Computed values

Q: What does r2SCAN give for Li2MgCl2Br2 in Cmmm, #65?
A: The lowest Γ-point phonon frequency excluding acoustic modes (imaginary reported as negative) is 74.12 cm⁻¹, the mean clamped-ion dielectric constant is 2.967 and the mean long-wavelength refractive index is 1.722.